compound & theory & shear modulus [GPa] & Young's modulus [GPa] \\
\hline
ε-dititanium nitride & r²SCAN & 123 & 309 \\